orthorhombic BeMnTi in #74 | DFT (r2SCAN) | calculated density 4.92 g/cm^3 | atomization energy per atom 4.04 eV atom⁻¹
rhombohedral Li2CdC2O6 in #148 | r2SCAN+D4 | calculated density 3.66 g/cm^3 | signed distance to the hull of all other phases (positive above) 30 meV per atom
cubic TiSe in #221 | DFT-PBE | calculated density 6.41 g/cm^3 | signed distance to the hull of all other phases (positive above) 295 meV per atom | atomization energy per atom 4.80 eV atom⁻¹ | D(E_F) 0.42 per eV per atom
tetragonal ScCeSb in #139 | DFT (r2SCAN) | calculated density 6.00 g/cm^3 | atomization energy per atom 4.50 eV atom⁻¹
orthorhombic NiFe4P in #63 | DFT (r2SCAN) | calculated density 7.41 g/cm^3 | signed distance to the hull of all other phases (positive above) 110 meV per atom | atomization energy per atom 4.57 eV atom⁻¹ | D(E_F) 0.51 per eV per atom
Ag3CrO4 in Amm2 | r2SCAN+U | calculated density 6.21 g/cm^3 | signed distance to the hull of all other phases (positive above) 104 meV per atom
trigonal Th2Y2Ca3Te10 in #164, NSP calculation | r2SCAN+rVV10 | calculated density 5.58 g/cm^3 | atomization energy per atom 4.76 eV atom⁻¹
rutile TiO2 in P42/mnm | DFT-PBE | calculated density 4.15 g/cm^3 | signed distance to the hull of all other phases (positive above) 39 meV per atom | atomization energy per atom 6.86 eV atom⁻¹; vs experiment: density = 4.24 g/cm³ (rutile), cohesive energy = 458 kcal/mol (rutile)
orthorhombic PdMoNa2As2 in #49 | DFT (r2SCAN) | calculated density 5.49 g/cm^3 | atomization energy per atom 3.44 eV atom⁻¹ | D(E_F) 0.06 per eV per atom
hexagonal PbTl2Rh3 in #191 | DFT-PBEsol | calculated density 12.57 g/cm^3 | D(E_F) 0.51 per eV per atom
rhombohedral MoNaO2 in #166 | r2SCAN+U | calculated density 5.35 g/cm^3 | signed distance to the hull of all other phases (positive above) -84 meV per atom
RbVNiAs2 in P4/nmm | DFT (r2SCAN) | calculated density 5.04 g/cm^3 | signed distance to the hull of all other phases (positive above) 52 meV per atom | atomization energy per atom 3.67 eV atom⁻¹ | D(E_F) 0.41 per eV per atom